Calculated properties

| crystal | space group | system | theory | remark | result |
|---|---|---|---|---|---|
| SrZn11 | I41/amd, tetragonal | Cd substitutional on Zn (Cd_Zn) (site 1 of 3), 1 in 22 | r²SCAN | - | a 10.66 Å; lattice constant c 6.839 Å; mean dopant–neighbour distance over the 12 closest atoms 2.893 Å; ΔV_atom/V_atom 1.738 % |
| GdAg2 | I4/mmm | Y substituting for Gd, 1 in 9 | PBEsol | - | ΔE_sub -0.16 eV |
| Ag2Al3 | R-3m, rhombohedral | - | LDA | - | DOS near EF (about ±0.2 eV) 0.355 states/eV per atom |
| ordered Nb2WSi1.5Ge0.5 | Amm2, orthorhombic | - | revTPSS | doubtful: it includes the strain energy of another functional's geometry | E_f -0.51 eV/atom |
| Rb2Li2ThO4 | C2/m, monoclinic | Ta substitutional on Th (Ta_Th), 25% Ta | r2SCAN+D3(BJ)-ATM | doubtful | total spin magnetic moment of the cell 1 μ_B |
| Bi5Se8 | F-43m, cubic | - | PBEsol | - | lowest optical phonon frequency at Γ (imaginary shown as negative) 25.64 cm-1 |
| CdVO3 | P-1 | - | HSE06+D3(BJ) | doubtful | average electron effective mass 1.15 m0 |
| Pb2SnSeTe2 | P3m1, trigonal | (11-20) face, 4.4 Å film | SCAN | - | EA 3.54 eV |
| TaWSi | Pnma, orthorhombic | neutral W vacancy defect (Vac_W), 24-atom cell, from the pure elements | r²SCAN | - | formation energy 0.87 eV |
| NbMo3S6Se2 | Pm, monoclinic | Sb substitutional on Se (Sb_Se) (next to 1 Mo and 2 Nb), 1 in 4 | GFN1-xTB (tight binding) | - | DOS near EF (about ±0.4 eV) 0.430 states/eV per atom |
| Mg2Rh9Zn | P4/mmm, tetragonal | Ru substitutional on Rh (Ru_Rh) (site 1 of 4), 1 in 36 | PET-MAD-S 1.6 (machine-learned potential) | - | ΔE_sub 0.53 eV |
| TaNbSn | I4mm, tetragonal | (1 1 0) face, 12.4 Å film | PBEsol | - | work function Φ 4.51 eV |